According to r2SCAN+rVV10, trigonal InSbSe [P3m1] has a density ρ of 5.55 g/cm3, an energy above the convex hull of competing phases of 27 meV per atom and a cohesive energy Ec of 3.12 eV per atom.
At the HSE06 level, orthorhombic Mg₇Cd₂O₉ [Immm] shows a computed Eg (direct) of 4.07 eV and a computed Eg (with SOC) of 4.07 eV.
According to r²SCAN, a (301̄) slab of monoclinic NaTi₂Ta₂N₅ [C2/m] has a work function of 2.4 eV.
According to r2SCAN+U, hexagonal BaCoGeO₄ [P6₃] (remark: the magnetic order is undecided) has a largest site-resolved magnetic moment of 2.49 Bohr magnetons, a Js of 0.00 T and an energy change from FM to the most stable non-FM ordering of -1.3 meV per magnetic atom.
According to r2SCAN+U+rVV10, Ruddlesden–Popper K₂La₂Ti₃O₁₀ has an enthalpy of formation of -3.3 eV per atom.
According to r²SCAN, trigonal Zr₇Sn₂C₆ [P3̄m1] has a shear modulus of 111 GPa and a modulus of elasticity of 274 GPa.
At the r²SCAN level, hexagonal W₄PtC₃ [P6̄m2] shows a computed bandgap energy of 0.0 eV.
At the r²SCAN level, triclinic K₃SbO [P1] shows a bulk modulus B of 14 GPa.
At the DD-RSH-CAM with spin-orbit coupling level, hexagonal Ca₂SeS [P6̄m2] shows an offset of the lowest direct gap above the band gap calculated with DD-RSH-CAM of 0.35 eV.
According to HSE06, rhombohedral Sr₇Ti₆Nb₂O₂₄ [R32] has a density ρ of 5.11 g/cm3 and an energy above the convex hull of competing phases of 23 meV per atom.
At the r²SCAN level, rhombohedral HfTi₃C₂S₃ [R3m] shows a V/N of 15 Å³/atom.
According to r²SCAN, hexagonal Hf₄Zr₅N₁₀ [P6₃/mmc] has a shear modulus of 124 GPa and a modulus of elasticity of 317 GPa.